Compound	Symmetry	Method	Density of states within about 0.2 eV of the Fermi energy [states/eV per atom]	Largest local spin magnetic moment μ_spin [μ_B]
LaMnSb2 (lanthanum manganese antimonide)	P4/nmm	AM05	0.963	3.487